Simulation summary

- twofold-coordinated N with a dangling bond (bonded to two Si) near Si3N4/GaN interfaces on polar GaN faces, 2.7 Å into the amorphous Si3N4 from interface 1, the Ga face, (0001), of GaN against Si3N4, total charge 0, reaction: N-H + H′2 → N-H′ + HH′: HISS (remark: one path at one site in one model; the bonds that change differ from those named; an end point may not be fully relaxed; not checked against measurements) EFS relative to isolated neutral passivated site + H2(g) 0.91 eV
- •Si≡N3 defect near the interface of Si3N4 on polar-face Al0.25Ga0.75N, 5.1 Å into the amorphous Si3N4 from interface 2, the N face, (000-1), of Al0.25Ga0.75N against Si3N4, total charge 0, reaction: Si-H + H′2 → Si-H′ + HH′: RPBE (remark: one path at one site in one model; the products have a lower arrangement; not checked against measurements) EFS relative to isolated neutral passivated site + H2(g) 2.48 eV
- a Ga dangling bond (backed by three N) near the interface of SiO2 on the polar faces of GaN, 0.7 Å into the GaN from interface 1, the Ga face, (0001), of GaN against SiO2, total charge 0, reaction: Ga-H + H′2 → Ga-H′ + HH′: hybrid DFT (HSE06) (remark: one path at one site in one model; an end point may not be fully relaxed; the path dips below its end; not checked against measurements) EFS relative to isolated neutral passivated site + H2(g) 0.14 eV